1. Mg4Zn3O7 in I4/mmm, No. 139: AM05 (remark: doubtful: it includes the strain energy of another functional's geometry) energy of formation -2.05 eV/atom
2. CuGePS in R3m, No. 160: r2SCAN+rVV10+SOC (remark: doubtful: it includes the strain energy of another functional's geometry) energy of formation -0.32 eV/atom
3. Ba2V2Ni2AsP3 in C2: PET-OMat-S (machine-learned potential) energy of formation -0.83 eV/atom
4. Au8Al in I4/mmm: AM05 (remark: doubtful: it includes the strain energy of another functional's geometry) energy of formation -0.11 eV/atom
5. Ba6Mg5Ag in Cmmm, No. 65: r2SCAN energy of formation -0.07 eV/atom
6. HfTi2CrC4 in C2/m, No. 12: PBEsol energy of formation -0.61 eV/atom
7. ScHf3Pt2 in Pmc21: BLYP (remark: doubtful: it includes the strain energy of another functional's geometry) energy of formation -0.90 eV/atom
8. Hf2GaC in P6_3/mmc, No. 194: PBEsol energy of formation -0.81 eV/atom